{"formula": "CuBSeS", "sg": "I212121", "case": "(110) surface, ending in S over CuB, from the bulk band edges", "xc": "HSE06", "ionization potential [eV]": 5.73}